First-principles data

- aqueous cleavage of the Ge-O bond in Ge(GeH3)(OH)2-OGeH3 (cluster model of germanium's native oxide) by HF, 3 additional explicit water molecules, 1 M etchant, associative pathway, not the lowest path found: ωB97M-V/SMD//B3LYP-D4 (remark: this method missed its lab check) Δ‡G at 25 °C (greatest increase from the reactants or any preceding local minimum) 59.2 kJ/mol
- baddeleyite-type HfO2, tellurium substituting for oxygen (Te_O), charge -1, spin 1/2, on the O site with 3 Hf at a mean 2.08 Å, about C1 symmetry, nucleus: Hf with 7 O at 2.05 to 2.24 Å, 3.45 Å from the atom with the most spin: hybrid DFT (HSE06) (remark: hardly checked against measurements for such a metal; the orbital term is left out, and may be large; the isotropic part lacks core polarization) ¹⁷⁷Hf isotropic hyperfine parameter a_iso 8.68 MHz, axial part (A∥ − A_iso)/2 of the ¹⁷⁷Hf hyperfine tensor -0.30 MHz
- amorphous In-Ga-Zn oxide (In:Ga:Zn = 1:4:1), Ga atom (neighbours O at 1.84, 1.86 and 1.95 Å; H at 1.56 Å; nearest metal Zn at 2.81 Å; 1.56 Å from the defect) at an O vacancy holding two H (charge 0; as two H on metals; the missing O was bonded to 1 In, 1 Ga and 1 Zn; nearest metals Ga at 1.7 Å, Zn at 2.1 Å, In at 2.3 Å, Ga at 3.3 Å and Ga at 3.7 Å): HSE06 on r²SCAN geometries (remark: such values missed their lab check; a learned potential made the glass; the sign means little, as η is near 1) ⁷¹Ga quadrupole coupling constant (C_Q) -21.9 MHz, η (EFG) 0.92
- intermediate complex in the gas-phase protolytic reaction between IrF6 and PH3 forming Ir(PH2)F5 and HF, multiplicity 4, sole reacting bonds old Ir-F and new H-F: r²SCAN-D4//ωB97X-D3(BJ) (remark: not checked against measurements; strong spin-orbit coupling is left out) relative enthalpy at 298 K (vs. separated reactants) 15.5 kJ/mol
- α-Al2O3(0001) (hydroxylated, bridging OH: 15.3 nm⁻²), band of the C-C stretch of CH bonded to two C (mixed with the antisymmetric deformation of CH3 bonded to C; bend of CH bonded to two C; the lower in wavenumber of 2 such; one mode per cell) at the reacting site after the step O-H* + Hf(MeCp)2Me(OMe) → O-Hf(MeCp)2(OMe)* + CH4, in-plane cell area of 1.4 nm²: rev-vdW-DF2 (remark: not checked against measurements; the product may have lower forms) per-cell infrared absorption intensity for light polarized normal to the surface 0.0 km/mol
- a free-standing (001) film of 6 cation layers cut from monoclinic (P21/c) ZrO2, 2×1 cell, bare, doped with 1 Ce for Zr per 54 Å² cell, dopants in the outermost cation layer: PBEsol on r²SCAN+rVV10 geometries (remark: not checked against measurements) Ce solution energy with fluorite CeO2 as the Ce source and monoclinic ZrO2 as the sink -0.254 eV per Ce, change in vacuum-level offset upon doping (face nearer the dopants minus far face) -0.49 eV
- H-Si(100)(2×1) with one Si-H bond on each dimer atom, one impact of a neutral 50 eV Ar atom, incident along the surface normal, on a trajectory passing 0.35 Å from the H atom 1.4 Å above the top and 0.28 Å from the Si atom at the top, substrate at 0 K, at the moment of maximum force on the projectile: r²SCAN molecular dynamics (remark: one trajectory, not a mean) F_net on the projectile 59.5 eV/Å, distance from the impinging particle to its closest silicon neighbor 1.42 Å, projectile depth d below the host's uppermost atom (d < 0 above it) -1.04 Å, E_kin of the projectile 16.01 eV
- interstitial hydrogen near the interface of a HfO2/SiO2 stack on Si0.75Ge0.25(001) strained to the Si lattice, 1.3 Å into amorphous SiO2 from interface 1, the upper Si0.75Ge0.25(001) face against SiO2, bonded to 1 Si at charge +1 and to 1 Si at charge -1: hybrid DFT (HSE06) (remark: one site in one model) net spin magnetic moment in charge state -1 0.00 μB, H–Si bond length, the shortest bond of the H atom, in charge state -1 1.464 Å, net atomic charge on the H atom from IAO population analysis, charge state -1 -0.18 e
- bare germanium (001) surface with a 2×1 reconstruction, band of the wag of BH2 bonded to two Ge (one mode per cell) at the reacting site after the step BH3(g) → BH2* + H* (at the two atoms of one dimer (bare Ge and bare Ge)), in-plane cell area of 2.6 nm²: DFT-PBEsol (remark: not checked against measurements; other bonds also changed, which the equation doesn't show; the product may have lower forms) per-cell infrared absorption intensity for light polarized normal to the surface 0.5 km/mol
- amorphous InGaZnO4 generated with a cooling rate of 3 K/ps, O atom (neighbours Ga at 1.88 Å (which has 4 O), Ga at 1.92 Å (3 O), Ga at 1.96 Å (5 O); 5.45 Å from the defect) at an O vacancy holding one H (charge 0; as H on metal; the missing O was bonded to 1 In and 2 Ga; nearest metals Ga at 1.8 Å, Ga at 2.2 Å, In at 2.4 Å, In at 3.2 Å and In at 3.7 Å): HSE06 on r²SCAN geometries (remark: a learned potential made the glass; it may ionize in a larger cell; this form is never the stable one in HSE06) local s spin magnetization inside the PAW sphere 0.011 electrons, p-orbital spin population in the atom's PAW sphere 0.055 electrons
- a-InGaZnO (In:Ga:Zn = 2:1:1), O atom (neighbours Ga at 1.87 Å (which has 4 O), Ga at 1.88 Å (4 O), Zn at 2.06 Å (4 O), In at 2.35 Å (6 O); 3.94 Å from the defect) at an O vacancy holding one H (charge +1; as H on metal; the missing O was bonded to 1 In and 2 Ga; nearest metals Ga at 1.7 Å, Ga at 2.2 Å, In at 2.3 Å, In at 3.0 Å and Zn at 3.4 Å): HSE06 on r²SCAN geometries (remark: such values missed their lab check; a learned potential made the glass) ¹⁷O quadrupolar coupling constant C_Q -2.74 MHz, η (EFG) 0.44
- free-standing TiO2(110) thin film (rutile, P42/mnm, 6 cation layers), 2 × 1 lateral supercell, no passivation, Dy_Ti ×2 and V_O ×1 per 38 Å² cell, dopants in the outermost cation plane: LDA on r²SCAN+rVV10 geometries (remark: not checked against measurements; includes a lasting rearrangement of the host) solution energy (taking up bixbyite Dy2O3 and giving off rutile TiO2) 0.300 eV per Dy, change in vacuum-level offset upon doping (face nearer the dopants minus far face) -0.49 eV